First-principles data

Ba2Mg4GaSn3 in P-4m2, neutral Ba interstitial, 30-atom cell, from the pure elements / r²SCAN (remark: doubtful: the cell's symmetry or starting geometry may have kept it from a lower structure) / defect formation energy: 1.70 eV
Pd₅RuNb₂ in Pbam, #55, neutral Pd(Ru) defect, relative to the pure elements, supercell of 32 atoms / MACE-MPA-0 (machine-learned potential) / defect formation energy: 0.41 eV
PbCs₂Cl₂At₂ in I4/mmm, #139, neutral V(Cs) defect, relative to the pure elements, supercell of 35 atoms / r2SCAN+rVV10 (remark: doubtful: it includes the strain energy of another functional's geometry) / defect formation energy: 4.60 eV
GaRu₄Zr₃ in R3̄m, #166, neutral Ru(Zr) defect (8-fold site), relative to the pure elements, supercell of 32 atoms / HSE (remark: doubtful: it includes the strain energy of another functional's geometry) / defect formation energy: 3.80 eV
NiPtCo₂ in P4/mmm, #123, neutral Co(Pt) defect, relative to the pure elements, supercell of 32 atoms / GGA-PBEsol / defect formation energy: 0.40 eV
LaCu2BiO2Te2 in P4mm, neutral O vacancy, 32-atom cell, from the pure elements / r²SCAN / defect formation energy: 4.18 eV
SrZn in Pnma, neutral C interstitial, 32-atom cell, Sr-rich / r2SCAN+rVV10 / defect formation energy: 1.47 eV
MoCo5 in R-3c, neutral Mo vacancy, 36-atom cell, Mo-rich / r2SCAN+rVV10 (remark: doubtful: it includes the strain energy of another functional's geometry) / defect formation energy: 1.30 eV
Al₂Ga₃B₃P₈ in P222, #16, neutral B(Al) defect, relative to the pure elements, supercell of 32 atoms / r²SCAN / defect formation energy: 0.98 eV
Ag₃Ca₄Ge in R3̄m, #166, neutral V(Ca) defect (8-fold site), relative to the pure elements, supercell of 32 atoms / r2SCAN+SOC / defect formation energy: 1.52 eV
ordered In₀.₃₇₅Ga₀.₆₂₅As in Fmm2, #42, neutral Ga(In) defect (site 2 of 2), relative to the pure elements, supercell of 32 atoms / GGA-PBEsol / defect formation energy: -0.22 eV
Rh₂SrSiAs in I4mm, #107, neutral Hᵢ defect, relative to the pure elements, supercell of 25 atoms / HSE (remark: doubtful: it includes the strain energy of another functional's geometry) / defect formation energy: 0.50 eV